wurtzite cadmium sulfide (at the lattice parameters of HgS) was studied in DFT (PBEsol), where its direction-averaged hole mass mh (harmonic mean) equals 0.312 m_e. When unstrained CdS (P63mc) is measured, the hole mass is 0.8 m_e (density-of-states).
ordered Sc₀.₅Ga₀.₅N (P3m1) ((112̄0) biaxial strain, ε = +3%) was studied in DFT (LDA) (remark: doubtful), where its direction-averaged hole mass mh (harmonic mean) equals 0.977 m_e.
Within DFT (PBEsol), InGa₄YN₆ (Cm) (remark: doubtful) is found to have a direction-averaged hole mass mh (harmonic mean) of 0.463 m_e.
Within DFT (PBEsol), ordered Ge₀.₀₆₂₅Si₀.₉₃₇₅ (Amm2) (+1.5% equibiaxial strain in (010), other strain components zero) is found to have a direction-averaged hole mass mh (harmonic mean) of 0.210 m_e, a total energy per atom referenced to zero strain of 6.395 meV atom⁻¹ and a mean in-plane normal stress in the tension-positive convention of 3.255 GPa.